SiHCl3 adsorbate on Rh(100); optB88-vdW//rev-vdW-DF2 (remark: the same calculation in rev-vdW-DF2 missed its lab check on binding energies; some starts fell apart, so it may be short-lived); ΔG_ads (harmonic approximation, 200 °C, 10 Pa) 0.49 eV; ΔG_ads (harmonic approximation, 300 °C, 10 Pa) 0.73 eV; ΔG_ads (harmonic approximation, 400 °C, 10 Pa) 0.96 eV
AlH2F on Al-terminated NiAl(100); rev-vdW-DF2 (remark: this method missed its lab check on binding energies); ΔG_ads (harmonic approximation, 200 °C, 10 Pa) -1.32 eV; ΔG_ads (harmonic approximation, 300 °C, 10 Pa) -1.07 eV; ΔG_ads (harmonic approximation, 400 °C, 10 Pa) -0.82 eV
NiCl2 adsorbate on Ni(111); r2SCAN+rVV10//rev-vdW-DF2 (remark: the same calculation in rev-vdW-DF2 missed its lab check on binding energies); ΔG_ads (harmonic approximation, 200 °C, 10 Pa) -1.97 eV; ΔG_ads (harmonic approximation, 300 °C, 10 Pa) -1.71 eV; ΔG_ads (harmonic approximation, 400 °C, 10 Pa) -1.46 eV
CH2CHCCH adsorbate on Ir(100); optB88-vdW//rev-vdW-DF2 (remark: the same calculation in rev-vdW-DF2 missed its lab check on binding energies); ΔG_ads (harmonic approximation, 200 °C, 10 Pa) -2.79 eV; ΔG_ads (harmonic approximation, 300 °C, 10 Pa) -2.48 eV; ΔG_ads (harmonic approximation, 400 °C, 10 Pa) -2.17 eV